DFT results

| crystal | system | method | remark | surface reaction energy ΔE, each adsorbate in its own cell [eV] |
|---|---|---|---|---|
| the reaction N2O* → NO* + N* on Ru(0001) precovered with 1.3 hfac per nm² | 1.59 nm² cell, hfac: hexafluoroacetylacetonate | optB88-vdW//rev-vdW-DF2 | not checked against measurements | -2.30 |